Calculations on the (010) surface of Hf3Se (Cmcm) (10.2 Å film) with r2SCAN meta-GGA yield an electronic DOS in a window of about ±0.2 eV centered on the Fermi energy of 0.918 states/eV per atom.
With DFT (PBEsol), we obtain for a NbIr2Cu(100) slab (No. 139) (7.9 Å thick) an electronic DOS in a window of about ±0.2 eV centered on the Fermi energy of 0.880 states/eV per atom.
With DFT (PBEsol), we obtain for an InGaAsSb(110) slab (No. 99) (13.4 Å thick) an electronic DOS in a window of about ±0.2 eV centered on the Fermi energy of 0.379 states/eV per atom.
Calculations on a (10-10) slab of CoNiGe (approximately 11 Å thick, indexed in the ordered unit cell, with Ir on the outermost Co sites) with BEEF-vdW (remark: doubtful) yield an electronic DOS in a window of about ±0.2 eV centered on the Fermi energy of 0.976 states/eV per atom, a spin polarisation near the Fermi level of -12.38 % and a maximum site-projected spin moment of 0.709 μ_B.
With optB86b-vdW, we obtain for a PtGaGe(110) slab (No. 216) (4.2 Å thick) an electronic DOS in a window of about ±0.2 eV centered on the Fermi energy of 0.395 states/eV per atom.
With DFT-LDA, we obtain for a (0001) film of Ca2Mg4Zn (about 15 Å thick (on the ordered crystal's own axes), with Ag for the outermost Mg) (remark: doubtful) an electronic DOS in a window of about ±0.2 eV centered on the Fermi energy of 0.595 states/eV per atom.
With r2SCAN+rVV10, we obtain for a TiTaAl(10-10) slab (No. 194) (7.9 Å thick) an electronic DOS in a window of about ±0.2 eV centered on the Fermi energy of 0.832 states/eV per atom.
With vdW-DF-cx, we obtain for an YHf5N6(010) slab (No. 12) (14.5 Å thick) (remark: doubtful) an electronic DOS in a window of about ±0.2 eV centered on the Fermi energy of 0.376 states/eV per atom.
Calculations on a (110) slab of WRh (~8 Å thick ({100} of the parent cubic lattice), outermost Rh replaced by Ni) with DFT (PBEsol) yield an electronic DOS in a window of about ±0.2 eV centered on the Fermi energy of 0.735 states/eV per atom.
With r2SCAN meta-GGA, we obtain for a MgPt5Zn4(101) slab (No. 123) (8.5 Å thick) an electronic DOS in a window of about ±0.2 eV centered on the Fermi energy of 0.287 states/eV per atom.
Calculations on a NiBi(100) slab (No. 63) (5.5 Å thick) with MS-PBEl (remark: doubtful) yield an electronic DOS in a window of about ±0.2 eV centered on the Fermi energy of 0.536 states/eV per atom.
With DFT (PBEsol), we obtain for the (110) surface of LaYInGa (P4mm) (5.2 Å film) an electronic DOS in a window of about ±0.2 eV centered on the Fermi energy of 0.869 states/eV per atom.
With DFT (PBEsol), we obtain for an Ag3Al7(110) slab (No. 12) (5.8 Å thick) (remark: doubtful) an electronic DOS in a window of about ±0.2 eV centered on the Fermi energy of 0.357 states/eV per atom.
With OFR2, we obtain for a (001) slab of VPd (~12 Å thick, outermost Pd replaced by Ni) an electronic DOS in a window of about ±0.2 eV centered on the Fermi energy of 1.279 states/eV per atom.
With HSE06 hybrid DFT, we obtain for a Hf2NiCu3Ga2(11-20) slab (No. 156) (4.1 Å thick) an electronic DOS in a window of about ±0.2 eV centered on the Fermi energy of 0.450 states/eV per atom.
Calculations on SrCu (No. 166) with r2SCAN+SOC yield an electronic DOS in a window of about ±0.2 eV centered on the Fermi energy of 0.544 states/eV per atom.
With vdW-DF2, we obtain for BaIrPdIn2 (No. 129) an electronic DOS in a window of about ±0.2 eV centered on the Fermi energy of 0.546 states/eV per atom.
Calculations on the (10-10) surface of Au3Ag3Al2 (P-62m) (12.5 Å film) with MS-PBEl yield an electronic DOS in a window of about ±0.2 eV centered on the Fermi energy of 0.285 states/eV per atom.
With r2SCAN+SOC, we obtain for a V2RhPd2(110) slab (No. 139) (3.8 Å thick) an electronic DOS in a window of about ±0.2 eV centered on the Fermi energy of 1.089 states/eV per atom.
With HSE12s, we obtain for an Au3Ag2In(11-20) slab (No. 187) (5.9 Å thick) (remark: doubtful) an electronic DOS in a window of about ±0.2 eV centered on the Fermi energy of 0.227 states/eV per atom.
With HSE06 hybrid DFT, we obtain for Be2Zr (No. 191) an electronic DOS in a window of about ±0.2 eV centered on the Fermi energy of 0.463 states/eV per atom and an average vF of 5.679 10⁵ m/s.
With r2SCAN+D3(BJ)-ATM, we obtain for SrMgPd4Sn2 (R-3m) an electronic DOS in a window of about ±0.2 eV centered on the Fermi energy of 0.423 states/eV per atom.
With v2-sregTM, we obtain for a Nb2Co3Ge(10-10) slab (No. 194) (12.6 Å thick) an electronic DOS in a window of about ±0.2 eV centered on the Fermi energy of 1.142 states/eV per atom.
With rev-vdW-DF2, we obtain for a (110) slab of Ti2NbRu3 (~9 Å thick ({110} of the parent cubic lattice), outermost Ru replaced by Ir) an electronic DOS in a window of about ±0.2 eV centered on the Fermi energy of 0.517 states/eV per atom.